Simulation summary

* Li₂Au₄In₃ [C2/m], (001) slab: BEEF-vdW, on RPBE's structures (remark: relaxed again to a volume 8% larger than its try's) ΔE_ads of H* (DFT, BEEF-vdW) 0.42 eV, ΔE_ads of Cl* (DFT, BEEF-vdW) -0.87 eV, E_ads(H) − E_ads(Cl) (BEEF-vdW) 1.29 eV
* AuInTe2 [I-42d], (101) surface, slab: large: BEEF-vdW, on RPBE's structures (remark: relaxed again to a volume 9% larger than its try's) ΔE_ads of H* (DFT, BEEF-vdW) 0.72 eV, ΔE_ads of S* (DFT, BEEF-vdW) 0.29 eV, E_ads(H) − E_ads(S) (BEEF-vdW) 0.43 eV
* TmPd6Si4 [P-6m2], (20-21) surface: BEEF-vdW, on RPBE's structures ΔE_ads of H* (DFT, BEEF-vdW) -0.32 eV, ΔE_ads of O* (DFT, BEEF-vdW) -1.44 eV, E_ads(H) − E_ads(O) (BEEF-vdW) 1.12 eV
* Lu₂NiAg [Fm3̄m], (110) slab, slab: large: BEEF-vdW, on RPBE's structures ΔE_ads of H* (DFT, BEEF-vdW) -0.55 eV, ΔE_ads of S* (DFT, BEEF-vdW) -2.81 eV, E_ads(H) − E_ads(S) (BEEF-vdW) 2.26 eV